DFT results

| compound | system | theory | migration energy barrier along the [0 0 1] direction [eV] | three-dimensional diffusion barrier (upper limit) [eV] |
|---|---|---|---|---|
| rutile tin dioxide | Mn(i) migration, q = +3, unpaired electrons: 4 | DFT (r2SCAN) | 0.65 | 1.83 |